Calculated properties

D022 niobium trialuminide by WC (remark: doubtful: it includes the strain energy of another functional's geometry) => formation enthalpy -0.4 eV atom⁻¹